Simulation summary

compound  case  theory  remark  V_O filling energy per ½N2 (charge 0 vacant, -1 occupied, εF at the CBM, negative if energy is released) [eV]  V_O filling energy per ½N2 (charge +2 vacant, -1 occupied, εF at the CBM, negative if energy is released) [eV]
one N atom replacing one O atom in a-InGaZnO4 at a reduced density of 5.24 g/cm³  site: O, original bonds: O–Ga 1.86 Å, O–Ga 1.88 Å, O–Zn 2.04 Å  DFT-r2SCAN  a learned potential made the glass; not checked against measurements, and a related check on crystals missed; one site in one model  -0.21  0.92